Computed values

L12 Pt₃Ti (Pm3̄m, no. 221), Cr_{Ti} defect, site fraction 1/8 by DFT-LDA => spin polarization near EF 27.13 %, net spin magnetic moment per cell 3.783 μ_B, maximum spin magnetic moment on a single atom 3.131 μ_B
orthorhombic FeNbO₆Pb₂ (Amm2, no. 38), neutral Oᵢ defect, cell size N_atoms = 30 by DFT (PBEsol) (remark: not the ground state; doubtful) => spin polarization near EF -16.98 %, net spin magnetic moment per cell 12.08 μ_B
cubic InNi₄U (F4̄3m, no. 216), Pb_{In} defect, site fraction 1/4 by DFT (PBEsol) => spin polarization near EF 33.08 %
monoclinic Pt₂SSe₇V₂ (Pm, no. 6) by r2SCAN+D3(BJ) => spin polarization near EF 53.98 %, maximum spin magnetic moment on a single atom 1.288 μ_B
Fe7Ga3 (C2/m), (110) surface, 10.5 Å film by r2SCAN meta-GGA (remark: doubtful) => spin polarization near EF -34.95 %
tetragonal BaFeP₂Rh (100) (I4̄m2, no. 119), 3.8 Å slab by HSE06 hybrid DFT (remark: doubtful) => spin polarization near EF -43.14 %
tetragonal NiPd₄ (I4/mmm, no. 139) by r2SCAN meta-GGA => spin polarization near EF -59.22 %, maximum spin magnetic moment on a single atom 1.065 μ_B
tetragonal As₂Mn₃O₂Sr₂ (100) (I4/mmm, no. 139), 3.9 Å slab by HSE06 hybrid DFT => spin polarization near EF 39.83 %, maximum spin magnetic moment on a single atom 4.038 μ_B
trigonal BaMo₂O₆ (P3̄1m, no. 162) by HSE06 hybrid DFT => spin polarization near EF 99.97 %, maximum spin magnetic moment on a single atom 1.043 μ_B
L21 Co₂GaMn, Re_{Ga} defect, with 25% rhenium by r2SCAN meta-GGA (remark: doubtful: the average over energy may be far from the value at the Fermi level itself, and can even change the other way) => spin polarization near EF 33.21 %
ZrTaCo3Ni (R3m) by r2SCAN meta-GGA => spin polarization near EF -4.76 %, maximum spin magnetic moment on a single atom 1.457 μ_B
hexagonal AlLa₃S₇Ti (P6₃, no. 173), Cl_{S} defect (site 3 of 3), site fraction 1/14 by HSE06 hybrid DFT => spin polarization near EF 2.11 %, net spin magnetic moment per cell 5 μ_B, maximum spin magnetic moment on a single atom 1.620 μ_B
trigonal CoIrLaO₆ (P312, no. 149), neutral Hᵢ defect, cell size N_atoms = 27 by r2SCAN+rVV10 => spin polarization near EF -35.40 %, net spin magnetic moment per cell 7.986 μ_B, maximum spin magnetic moment on a single atom 1.117 μ_B
CuMoO₄-III by DFT (PBEsol) (remark: not the ground state) => spin polarization near EF -15.15 %, maximum spin magnetic moment on a single atom 0.540 μ_B
tetragonal Al₅CoMn₄ (110) (P4/mmm, no. 123), 7.8 Å slab by HSE06 hybrid DFT (remark: doubtful) => spin polarization near EF -43.33 %
LaFe4Cu3O12 (Im-3), neutral Cu-on-Fe antisite, 40-atom cell by r2SCAN meta-GGA (remark: doubtful: the run may have ended in a false, metastable or unconverged electronic or spin state) => spin polarization near EF -6.81 %, net spin magnetic moment per cell 20.57 μ_B
tetragonal Cu₈Fe (001) (I4/mmm, no. 139), 3.5 Å slab by r2SCAN meta-GGA (remark: not the ground state) => spin polarization near EF -12.99 %, maximum spin magnetic moment on a single atom 3.216 μ_B
tetragonal CmSe₂ (P4/nmm, no. 129) by DFT-LDA (remark: doubtful) => spin polarization near EF -28.02 %
GdSnO (P4/nmm) by HSE06 hybrid DFT => spin polarization near EF 7.74 %, maximum spin magnetic moment on a single atom 6.933 μ_B
full-Heusler Co₂FeSi, Pb_{Fe} defect, site fraction 1/8 by r2SCAN meta-GGA (remark: doubtful) => spin polarization near EF -7.63 %
tetragonal Co₄Sc₅Sn (P4/mmm, no. 123) by HSE12s (remark: doubtful) => spin polarization near EF -2.58 %, maximum spin magnetic moment on a single atom 1.670 μ_B
FePd₅, (010)-oriented slab, around 11 angstroms thick, outermost palladium swapped out for nickel by DFT (PBEsol) => spin polarization near EF -61.30 %, maximum spin magnetic moment on a single atom 3.089 μ_B
tetragonal Ba₂F₂Fe₂OSe₂ (100) (I4/mmm, no. 139), 6.2 Å slab by DFT (PBEsol) (remark: doubtful) => spin polarization near EF -73.55 %
MnRu4FeGa2 (P4/mmm) by DFT (PBEsol) (remark: doubtful: the average over energy may be far from the value at the Fermi level itself, and can even change the other way) => spin polarization near EF 43.66 %